First-principles data

compound, symmetry, case, experimental value, method, result
CuO₈V₃, "P1̄, #2", temperature: 300, -, r²SCAN, lattice thermal conductivity in its best direction at 300 K by the Boltzmann equation in r2SCAN 5.69 W/(m K); mean lattice thermal conductivity with one isotope of each element at 300 K by the Boltzmann equation in r2SCAN 3.44 W/(m K); share of the heat-carrying phonons' scattering that is by four-phonon collisions at 300 K by the Boltzmann equation in r2SCAN 15.3 %; free path beyond which half of the heat is carried at 300 K by the Boltzmann equation in r2SCAN 7.1 nm; lattice thermal conductivity along a at 300 K by the Boltzmann equation in r2SCAN 2.26 W/(m K); lattice thermal conductivity along b at 300 K by the Boltzmann equation in r2SCAN 5.68 W/(m K)
ordered NaSr₀.₅Ca₀.₅HgBi, "I4̄2d, #122", "temperature: 300, bands: hse06, carriers: holes, doping: 19", -, phonons at Γ and the response to a field (r2SCAN+rVV10), "static permittivity, as AMSET was given it 36.8; polar phonon's effective energy 12 meV"
BiIn₇Sb₂Te₆, "P1, #1", -, -, "HSE06, with r2SCAN's spin-orbit correction", theoretical band gap in the photodiode 0.79 eV
B₆Hf₂W, "R3̄m, #166", -, -, "a learned potential, harmonic, on a structure that the potential relaxed and DFT didn't", "lowest optical phonon at Γ (negative if imaginary) by a learned potential 125 cm⁻¹; highest phonon at Γ without the LO shift by a learned potential 827 cm⁻¹; lowest phonon among the waves that double the cell (negative if imaginary) by a learned potential 101 cm⁻¹; most imaginary phonon (negative, or 0 if there is none) by a learned potential 0 cm⁻¹; top of the phonon spectrum by a learned potential 846 cm⁻¹; mean phonon frequency by a learned potential 469 cm⁻¹"
BeCuO₂, "P4₂/mmc, #131", temperature: 300, -, Boltzmann equation in r2SCAN+U, "mean width of the phonons, as a share of their frequency, at 300 K by the Boltzmann equation in r2SCAN+U 0.50 %; share of the lattice thermal conductivity that is tunnelling between modes at 300 K by the Boltzmann equation in r2SCAN+U 0.00 %"
Cs4Pr2Se3S4, P2, -, -, r²SCAN, volume 33.8 Å³ per atom
NdNiAl4Ge2, R-3m, -, -, r²SCAN, bulk modulus 92 GPa
BiFN, "R3m, #160", -, -, r2SCAN+rVV10, net moment 0.00 μB per atom
SiC, Pnma, (010) surface, "SiC (hexagonal, P63mc): mean surface energy 3 J/m²", r²SCAN, surface energy 2.57 J/m²
As₃Ge₂Si, "C2/m, #12", -, -, r2SCAN+rVV10, density 4.71 g/cm³; energy above competing phases 7 meV/atom; cohesive energy 3.75 eV/atom
BiO₆PbYZr, "P1̄, #2", -, -, r2SCAN+rVV10, density 7.44 g/cm³; energy above competing phases 49 meV/atom; cohesive energy 5.96 eV/atom
Cl₄Cu₇S₃, "R3, #146", -, -, r²SCAN, least plasma energy over polarisations 1.78 eV; ratio of the second-greatest to the greatest of the three principal plasma energies 0.70; share of sunlight that a flat surface absorbs 66 %; transmittance of daylight through a film 200 nm thick 8 %; plasmonic quality −ε1/ε2 at 555 nm 0.00; reflectance at 555 nm 10 %